Computed values

compound; space group; system; observed; functional; remark; effective mass of electrons [m_0]
SrSnO₃; R3̄; -; -; DFT-PBEsol; -; 0.35
Pb₂ZnF₆; I4/mmm; 2.5 GPa; -; optB88-vdW; -; 0.93
pre-perovskite PbTiO₃; -; uniaxial [110] strain of +2%, laterally clamped; -; DFT-PBE; -; 1.08
Ga₄SeS₃; P3m1; +1% biaxial strain parallel to (0001); -; r2SCAN+D3(BJ); doubtful; 0.52
high quartz (SiO₂); -; -4.5% strain applied along the [11̄00] axis; SiO2 (amorphous): electron mass 0.5 m_e (film, tunnelling effective mass, thermally grown thin oxide, Fowler-Nordheim tunnelling); DFT-PBE; -; 0.52
GaAlN₂; P3m1; +0.5% biaxial strain parallel to (0001); -; DFT-PBEsol; -; 0.23
YInF₆; P4/mmm; -0.75% biaxial strain parallel to (110); -; r2SCAN+SOC; -; 0.59
Y₂HfTiO₇; Cm; 10 GPa; -; DFT (r2SCAN); doubtful; 3.00